{"compound": "a-Al2O3 slab with 7.2 surface OH per nm²", "system": "reaction O-H* + MoF6 → O-MoF5* + HF at a full inhibitor layer of acetic acid (bound by AcOH + OH* → C2H3O2* + H2O; 5.4 per nm²), less one molecule per cell,, 1.11 nm² cell, gas at 10 Pa", "method": "transition-state theory on r2SCAN+rVV10", "remark": "not checked against measurements; one patch of a glass that a learned potential made; the reference layer relaxed to a lower form; the slab has a lower form; with estimated vibrations", "Arrhenius Ea of the reaction from the adsorbed state at 400 °C [eV]": 1.53, "log10 of the pre-exponential factor for the reaction from the adsorbed state in s⁻¹ at 400 °C": 10.3, "log10 of the surface reaction rate constant relative to the adsorbed state, k in s⁻¹, T = 400 °C": -1.2, "log10 of the rate constant of the reverse reaction in s⁻¹ at 400 °C": 2.7, "log10 of the reaction probability at 400 °C": -13.4}
{"compound": "all-amorphous Al2O3-on-InGaZnO4 stack", "system": "O atom (bonded to 1 Al at 1.81 Å and 2 In at 2.02 to 2.15 Å; 1.9 Å into the amorphous InGaZnO4 from the interface) in a stack", "method": "r2SCAN ΔSCF on HSE06 geometries", "remark": "atoms' shifts narrowly missed their lab check; one small model of the interface", "O 1s XPS peak shift towards higher binding energy from the average position inside the amorphous InGaZnO4 [eV]": -1.07}